First-principles data

Q: What does PBEsol give for polar o-phase HfO2 (Pca2_1) doped with Sc on 6.25% of cation sites, with 1.56% of the O sites vacant for charge compensation and a further 1.56% vacant uncompensated (stress-free, one quasi-random Hf30Sc2O62 cell, uniform polarization reversal with oxygen crossing the cation planes, through Pbcm) (remark: the same calculation in r2SCAN+rVV10 missed its lab check; real films switch at far lower fields)?
A: The intrinsic coercive field from the maximum slope of the switching path, forward is 18.4 MV/cm and the intrinsic Ec from the steepest slope of the path (backward) is 17.6 MV/cm.

Task: estimate the RPBE on rescaled r2SCAN geometries result for the C-N pair (interstitial C and interstitial N) in cubic Cu (space group Fm-3m, no. 225) (108-site supercell, 4.38 Å apart, sharing no host neighbours, C beside 6 Cu, N beside 6 Cu) (remark: not checked against measurements; may not be converged with the k-mesh).
Answer: Eb (positive if bound) -0.010 eV

Q: What does r2SCAN with HSE06 band edges give for Ag on Sc's site in ScAl7N8 (space group Cm) (an ordered alloy) (remark: less sure for a partly filled d or f shell; the carriers may be the host's own; a charge may not be stable; the host's gap may be too narrow)?
A: The double donor level (2+/+) above Ev is 0.31 eV and the double donor level (2+/+) below Ec is 5.04 eV.

Q: What does r2SCAN-D4//ωB97X-D3(BJ) give for gaseous BH2(tBu) (name: (tert-butyl)borane) (remark: not checked against measurements)?
A: The AIE (cation rearranges) is 8.76 eV.

Task: estimate the r2SCAN result for interstitial N in OsAl (space group Pm-3m) (most stable site, N next to 2 Al and 4 Os).
Answer: QTAIM atomic charge q(N) -1.68 e and volume of the N atom's Bader basin 9.2 Å³

Task: estimate the rev-vdW-DF2//r2SCAN+rVV10 result for the reaction Mo(CO)6 → Mo(CO)5* + CO at a full inhibitor layer of hexanethiol (bound by HexSH + OH* → C6H13S* + H2O; 4.5 per nm²), less one molecule per cell, on amorphous Al2O3 with 7.2 OH/nm² (1.11 nm² cell) (remark: not checked against measurements; from a constrained structure, not a true saddle; one patch of a glass that a learned potential made; the slab has a lower form).
Answer: TS energy relative to separated reactants 2.32 eV and Ea from the adsorbed state 2.79 eV

Q: What does r2SCAN ΔSCF on r2SCAN+rVV10 geometries give for a C atom (bonded to 3 H and N; one of 10 alike) of intact adsorbed Ta(NMe2)5 on Si(100)-(2×1), with one OH and one H on each dimer, and every OH on the same side of the row (coverage 0.85 per nm²) (remark: its lab check passed, but had no case like this)?
A: The C 1s XPS peak position on a binding-energy scale zeroed at the adsorbate-free surface's vacuum level and calibrated with one measured line is 289.77 eV.

Q: What does rev-vdW-DF2 give for a single Br_Mo defect on a site 2.3 Å under the stepped (321) surface of Mo?
A: The Br height above the topmost atoms of the clean surface is -2.34 angstrom, the distance of Br from the ideal lattice position is 0.12 angstrom, the Br–Mo NN distance is 2.57 angstrom, the atoms-in-molecules (AIM) charge of bromine is -0.59 e and the maximum displacement of the host atoms is 0.19 angstrom.

Q: What does rev-vdW-DF2//r2SCAN+rVV10 give for the etch step (*O)2Si(OH)2 + HF(g) → (*O)SiF(OH)2 + *OH (HF breaking the Si-O back bond) on amorphous SiO2 with an OH coverage of 4.1 nm⁻² (at a site where one Si atom starts bonded to O at 1.60, O at 1.63, O at 1.64, O at 1.64 Å, 1.45 nm² cell) (remark: r2SCAN+rVV10 missed its lab check on barriers; one patch of a glass that a learned potential made; one site of one small amorphous model; the surface is metastable, as it has a lower form)?
A: The intrinsic activation energy (relative to the adsorbed reactant) is 1.03 eV and the TS energy relative to separated reactants is 0.46 eV.

Q: What does r2SCAN-D4/SMD//B3LYP-D4 with no outer waters give for the aqueous conversion of [Co(C3H4N2)2(H2O)4]²⁺ (octahedral, quartet, ligand bound by 2 ring N, protonated at ring N ×2) to [Co(C3H4N2)2(H2O)2]²⁺ (tetrahedral, quartet, ligand bound by 2 ring N, protonated at ring N ×2) (balanced by liquid water; ligand, in any protonation state: imidazole) (remark: not checked against measurements)?
A: The standard Gibbs energy difference (products − reactants) at 25 °C is 23.8 kJ/mol.

Task: estimate the scalar-relativistic ωB97M-V result for a free pair of neutral nitrogen and titanium atoms (lowest electronic state found, relative to the separate atoms) (remark: not checked against measurements).
Answer: E_int at R = 0.1 Å 11203.4 eV, E_int at R = 0.125 Å 7850.5 eV, E_int at R = 0.15 Å 5769.7 eV, E_int at R = 0.2 Å 3368.7 eV, E_int at R = 0.25 Å 2101.5 eV and E_int at R = 0.3 Å 1387.2 eV

Q: What does ωB97M-V//ωB97X-D3(BJ) give for the gas-phase silylation reaction NbCl5 + SiH2Cl2 → Nb(SiHCl2)Cl4 + HCl (remark: not checked against measurements)?
A: The H(products) − H(reactants) at 298 K is 82.5 kJ/mol, the molar Gibbs energy change on reaction at 100 °C and a pressure of 1 bar is 86.1 kJ/mol, the molar Gibbs energy change on reaction at 200 °C and a pressure of 1 bar is 87.5 kJ/mol, the molar Gibbs energy change on reaction at 300 °C and a pressure of 1 bar is 88.7 kJ/mol and the molar Gibbs energy change on reaction at 400 °C and a pressure of 1 bar is 89.9 kJ/mol.

Task: estimate the r2SCAN result for an O vacancy in amorphous In-Ga-Zn oxide (In:Ga:Zn = 2:1:2) (161-atom sample no. 2) (remark: a learned potential made the glass; not checked against measurements).
Answer: average relative energy across all O sites, each only locally relaxed, with the most stable configuration found as zero, charge +2 1.69 eV and σE over all O sites (q = +2, each only locally relaxed) 0.68 eV

Task: estimate the r2SCAN+rVV10 result for the reaction Si-Si + HF → Si-F + H-Si of one molecule with one Si-Si bond in non-crystalline SiC hydrogenated to 42 at.% H (cell formula Si40C44H60) (at one 2.4 Å bond picked as typical, with the attacked Si bonded to 1 H, 1 C and 2 Si, and the leaving Si to 3 C and 1 Si at angles of 89°, 111° and 119° to the bond, in the product) (remark: the glass is a bond-switching model).
Answer: q_Bader(attacked Si) 1.76 e, Bader charge q(Si) of the leaving atom 2.74 e, net atomic charge of the molecule's F from Bader analysis -0.88 e and Bader charge on the transferred H atom -0.69 e

Task: estimate the scalar-relativistic CCSD(T) result for a free pair of neutral neon and osmium atoms (lowest electronic state found, head-on collision, by centre-of-mass energy) (remark: not checked against measurements).
Answer: closest-approach distance at 300 eV 0.725 angstrom

Q: What does PBEsol give for the band of the rock of CH3 bonded to C (2 modes per cell) at the reacting site before the step Et* + H* → C2H6 (earlier: C2H6 dissociates at a bond to H) on clean Ru(0001) surface (1.0 nm² cell) (remark: not checked against measurements)?
A: The IIR per cell (E ⊥ surface) is 1.1 km/mol.

Task: estimate the r2SCAN result for an O vacancy near the interface of amorphous Al2O3 on amorphous SiO2 (1.2 Å into the amorphous Al2O3 from interface 1, at a site bonded to 3 Al) (remark: one site in one model; a nearby site is lower; a lower state of another sort isn't counted; includes a wider rearrangement of the stack; a lower structure may be missing; the same calculation in HSE06 missed its lab check).
Answer: effective correlation energy U_eff at charge state +1 -0.37 eV

Task: estimate the r2SCAN+rVV10 result for the Ta_3 cluster on a 1T-HfS2 monolayer (lowest form found, unreacted with the surface) (remark: this method missed its lab check; a much lower form may have been missed; rests on an intact structure that is metastable against reacting with the surface).
Answer: Eb/n relative to isolated adatoms (positive = attractive) 0.10 eV, detachment energy of one atom to an isolated adatom 1.07 eV, energy per atom relative to the bulk metal 3.03 eV and Eb/n relative to isolated gas-phase atoms (positive = bound) 5.28 eV

Task: estimate the r2SCAN+rVV10 result for the reaction Si-CH3 + HF → Si-F + CH4 of one molecule with one Si-CH3 bond in OSG network (SiCOH) of composition Si22C22O33H66 with as many CH3 groups as silicon atoms (at one 1.85 Å bond picked for a low product, with the attacked Si bonded to 3 O and 1 C, and the leaving C to 3 H and 1 Si at angles of 110°, 110° and 113° to the bond) (remark: barely checked against measurements; the glass is a bond-switching model; probably about 0.2 eV too low, to judge by coupled cluster on molecules).
Answer: barrier height ΔE‡ relative to the infinitely separated molecule and glass 1.48 eV and reaction barrier measured from the molecule's most stable state beside the bond 1.85 eV

Q: What does r2SCAN-D4//ωB97X-D3(BJ) give for the gas-phase ion-pair formation e⁻ + In(NMe3) → In⁻ + NMe3⁺ + e⁻ (remark: not checked against measurements; an atom's spin-orbit lowering may be too small)?
A: The thermochemical threshold at 0 K is 7.45 eV.

Task: estimate the r2SCAN+rVV10 result for N2 adsorbed on a freestanding MoS2 monolayer with one S vacancy per 16 top-layer S sites (coverage 0.72 per nm², intact).
Answer: shortest nonbonded N···S distance between adsorbate N and surface S 3.66 angstrom and largest N-N bond length change upon adsorption 0.001 angstrom

Q: What does detailed balance with unit sticking on rev-vdW-DF2 give for cyclo[CH2CH2CH2CH2CH2] adsorbed on Ni(111) (remark: this method missed its lab check on binding energies)?
A: The log10 k_des (s⁻¹) at 200 °C is 10.4, the log10 k_des (s⁻¹) at 300 °C is 11.3 and the log10 k_des (s⁻¹) at 400 °C is 11.9.

Task: estimate the r2SCAN result for Os on Si's site in beta-Si3N4 (space group P63/m) (in its lowest form at each charge) (remark: the supercell may bias an open shell's anisotropy; not checked against measurements).
Answer: lowest principal value of the defect elastic dipole, q = -1, Fermi energy at the valence-band maximum (expansion positive) 2.0 eV, intermediate principal value of the elastic dipole tensor (positive = expansive) for charge state -1, Fermi level at the VBM 13.6 eV and elastic dipole tensor, max. principal value (q = -1, EF at VBM, > 0 for expansion) 22.4 eV

Task: estimate the r2SCAN result for an O atom (bonded to 2 Ga and 1 Zn; 3.43 Å from the defect) at interstitial H (charge -1; as H on metal; nearest metals Ga at 1.5 Å, Ga at 1.9 Å, Ga at 3.1 Å, Ga at 3.6 Å and In at 3.8 Å) in amorphous 2:3:1 indium-gallium-zinc oxide (remark: such values missed their lab check; a learned potential made the glass; usually not the lowest form at this charge; includes a lasting rearrangement of the glass).
Answer: ¹⁷O quadrupolar coupling constant C_Q 5.05 MHz and asymmetry parameter η of the electric field gradient tensor 0.77